Simulation summary

1. SrCuTeF in P4/nmm, +2.4% uniaxial strain along [100], other dimensions held: HSE06 calculated smallest direct gap 2.402 eV